{"compound": "LiGdAg3Ir3(SO4)8", "space_group": "C2", "method": "r2SCAN", "volume [Å³ per atom]": 12.7}
{"compound": "Na8Au2Te5Br2Cl28", "space_group": "P-1", "method": "HSE06", "computed band gap [eV]": 3.19}
{"compound": "Ca14Ac7P6NI28", "space_group": "P1", "method": "r2SCAN", "energy of formation [eV per atom]": -1.77}
{"compound": "TmSb", "space_group": "Fm-3m", "method": "r2SCAN+rVV10", "density [g/cm³]": 8.58, "energy above competing phases [meV/atom]": -300, "states at Fermi level [per eV per atom]": 0.11}
{"compound": "Bi2ZnF12", "space_group": "R-3", "system": "(0001) face", "method": "r2SCAN+rVV10", "surface energy [J/m²]": 0.14}
{"compound": "YAgS2", "space_group": "R-3m", "system": "P on S's site", "method": "the study of a defect (r2SCAN, along one configuration coordinate)", "width of the defect's emission band at half its height, at 300 K [eV]": 0.39, "defect's Huang-Rhys factor": 19.1}
{"compound": "KMn3Sb4", "space_group": "P-3m1", "system": "(10-14) face", "method": "r2SCAN", "work function [eV]": 3.50}
{"compound": "Cu7CoW8O32", "space_group": "P1", "method": "r2SCAN", "largest atomic moment [μB]": 2.52, "magnetisation [T]": 0.00, "lead of parallel spins over the best other order [meV per magnetic atom]": -9}
{"compound": "Zn2P2O7", "space_group": "C2/c", "method": "r2SCAN", "bulk modulus [GPa]": 81}
{"compound": "BaMg3Al2Si2O10F2", "space_group": "P-1", "method": "HSE06", "computed least direct gap [eV]": 7.01}
{"compound": "Hf3Ge2SiO12", "space_group": "C2/c", "method": "HSE06", "computed band gap [eV]": 6.32}
{"compound": "VGaAl2", "space_group": "I4/mmm", "method": "r2SCAN+rVV10", "shear modulus [GPa]": 90, "Young's modulus [GPa]": 220}